- rhombohedral InF3 (indium fluoride) [R-3c], (01-15) slab, top layer half a layer of In, then F: DFT (r2SCAN) filled surface-state position with respect to the VB maximum 2.12 eV, mean in-plane tensile surface stress 0.4 N/m
- Cd2SnSiP4 [I-4], (001) surface, ending in half a plane of P over CdSi, from the bulk band edges: DFT (r2SCAN) EA 4.25 eV
- clinopyroxene CaZnGe2O6 [C2/c], Zn vacancy: r2SCAN with HSE06 band edges ε(2+/+) − Ev 1.01 eV, Ec − ε(2+/+) 3.49 eV, ε(-/2-) − Ev 1.68 eV, Ec − ε(-/2-) 2.83 eV
- orthorhombic CaAl2S4 (calcium thioaluminate) [Fddd], neutral Al vacancy, 32h site at (0.08, 0.3, 0.25), Al-rich conditions: DFT (r2SCAN) ΔEf without atomic relaxation 7.00 eV, ΔM_tot 1 Bohr magnetons
- tetragonal BaLa2O5Zn [I4/mcm], F atom occupying an O lattice site, Wyckoff 4c, x = 0, y = 0, z = 0: hybrid DFT (HSE06) ε(+/0) − Ev 4.64 eV, Ec − ε(+/0) 0.01 eV
- beta-strontium orthosilicate, Al atom occupying a Si lattice site: r2SCAN with HSE06 band edges no. of unpaired electrons for defect charge +2 1, no. of unpaired electrons for defect charge +1 0.00, no. of unpaired electrons for defect charge 0 1, no. of unpaired electrons for defect charge -1 0.00
- rhombohedral Al2MgSe4 [R-3m]: r2SCAN+rVV10 exfoliation energy normalised by in-plane area 14.4 meV Å⁻², E_exfoliation 27 meV atom⁻¹, ionisation energy of the monolayer 5.19 eV, electron affinity of an isolated layer 3.27 eV, monolayer thickness t (top to bottom atomic plane) 9.55 angstrom
- hexagonal AgDy3GeS7 [P6_3], Ag-on-Dy antisite defect, growth conditions giving the lowest defect formation energy: r2SCAN with HSE06 band edges (remark: further charges may be stable) midgap formation energy 0.37 eV
- HfO2, Zr migration by the vacancy mechanism, polar orthorhombic, on Hf's site, paired with a vacancy of Hf, charge -4: DFT (r2SCAN) (remark: The r2SCAN search in 96 sites also met a path whose top is at only about 2.3 eV; this method missed its lab check) activation energy for migration in the (0 1 0) plane 2.77 eV
- Mg2HgS3 [Fdd2], interstitial Mg: r2SCAN with HSE06 band edges no. of unpaired electrons for defect charge +2 0.00, no. of unpaired electrons for defect charge +1 1, no. of unpaired electrons for defect charge 0 0.00
- CdTe (cadmium telluride), complex formed by a Ga atom occupying a Cd lattice site and an In atom occupying a Cd lattice site: hybrid DFT (HSE06) spin magnetic moment in the +2 charge state 0 Bohr magnetons, spin magnetic moment in the 0 charge state 0 Bohr magnetons
- La4Ti3O12 [R-3], neutral Ti vacancy, site 6c at 0 0 0.42, Ti-rich: DFT (r2SCAN) ΔM_tot 0.0 Bohr magnetons
- monoclinic C14H16CdN2O6 [P2_1/c]: hybrid DFT (HSE06) calculated monolayer band gap 4.87 eV
- monoclinic Ag2Ga2SeTe3 [C2]: r2SCAN+rVV10 volume per atom 28.6 A^3/atom
- (1 1 2) tetragonal GaMnNi2 surface [I4/mmm], top layer GaMnNi2, then GaMnNi2: DFT (r2SCAN) magnetic moment within the atomic spheres of the uppermost Ni atoms 0.49 Bohr magnetons, magnetic moment within the atomic spheres of the uppermost Mn atoms 3.94 Bohr magnetons
- (0001) trigonal LaSi2SrZn2 surface [P-3m1], top layer half a layer of Sr, then ZnSi: DFT (r2SCAN) surface formation energy 1.10 J/m2